{"compound": "Ir4LaSr", "space_group": "F-43m", "method": "PBEsol", "frequency of the lowest Γ-point optical mode (negative values denote imaginary frequencies) [1/cm]": 66.16}
{"compound": "BiBaNa", "space_group": "F-43m", "method": "MS2", "formation enthalpy [eV atom⁻¹]": -0.72}
{"compound": "CdLiCs2F6", "space_group": "I4/mmm", "method": "HISS", "remark": "doubtful: it relaxed to a cell whose proportions differ from the given one's by over 8%", "V/N [Å3/atom]": 17.2}
{"compound": "NaCaAt3", "space_group": "P63/mmc", "method": "r2SCAN+D3(BJ)-ATM", "formation enthalpy [eV atom⁻¹]": -1.51}
{"compound": "PtRh2Ru", "space_group": "I-4m2", "method": "WC", "remark": "doubtful: it includes the strain energy of another functional's geometry", "formation enthalpy [eV atom⁻¹]": 0.00}
{"compound": "HfZrNb2Si2", "space_group": "I4mm", "method": "LDA", "average DOS within approximately ±0.2 eV of the Fermi level [states/eV per atom]": 0.452}
{"compound": "Au2AgAl", "space_group": "P4/mmm", "method": "AM05", "average DOS within approximately ±0.2 eV of the Fermi level [states/eV per atom]": 0.265, "mean Fermi velocity ⟨vF⟩ [10⁵ m/s]": 10.88}
{"compound": "ZrGeO4", "space_group": "I41/a", "method": "PBEsol", "frequency of the lowest Γ-point optical mode (negative values denote imaginary frequencies) [1/cm]": 159.3, "average lattice thermal conductivity at 300 K [W m⁻¹ K⁻¹]": 11.34, "κL perpendicular to c at 300 K [W m⁻¹ K⁻¹]": 12.68, "phonon thermal conductivity along the c-axis at 300 K [W m⁻¹ K⁻¹]": 8.672, "average lattice thermal conductivity of the isotopically pure crystal at 300 K [W m⁻¹ K⁻¹]": 11.55}
{"compound": "AlInTe3", "space_group": "C2/m", "method": "BEEF-vdW", "effective mass of electrons [mₑ]": 0.73}
{"compound": "Mo2V5", "space_group": "I4/mmm", "method": "vdW-DF3-opt1", "average DOS within approximately ±0.2 eV of the Fermi level [states/eV per atom]": 1.179}
{"compound": "B4NP2As", "space_group": "Pmm2", "method": "RPA@r2SCAN", "formation enthalpy [eV atom⁻¹]": -0.22}
{"compound": "NbTiCN", "space_group": "Pmm2", "method": "r2SCAN", "V/N [Å3/atom]": 10.8}